Simulation summary

Pr2BiO2 (I4/mmm), (102) surface | DFT-r2SCAN | work function φ: 3.3 eV
PtSeS on GeSe | r2SCAN+rVV10 with HSE06 band edges | conduction band offset (PtSeS relative to GeSe): -1.14 eV